First-principles data

## HfZr<sub>5</sub>NbN<sub>7</sub> (No. 160), neutral Zr vacancy defect (VZr) (site 2 of 5), 42-atom simulation cell, with respect to the elemental phases
LDA results
remark: doubtful: it includes the strain energy of another functional's geometry
energy of formation: 3.80 eV

## Ba2CuZnO4 (P4/mmm), neutral H interstitial, 32-atom cell
HISS results
near-Fermi-level density of states (DOS, window half-width ≈ 0.4 eV): 0.087 states/eV per atom

## monoclinic Nb5WCN5 (#8), neutral vacancy on the nitrogen sublattice (V_N) (site 3 of 5), 36 atoms per supercell
PBEsol results
near-Fermi-level density of states (DOS, window half-width ≈ 0.4 eV): 0.288 states/eV per atom

## Pb<sub>2</sub>AsI (No. 160), neutral interstitial As (As<sub>i</sub>), 28-atom simulation cell, with respect to the elemental phases
HSE06 results
remark: doubtful: it includes the strain energy of another functional's geometry
energy of formation: 1.43 eV